Simulation summary

1. ordered GaSe0.625S0.375 (#156): HSE06@PBE calculated band gap 1.98 eV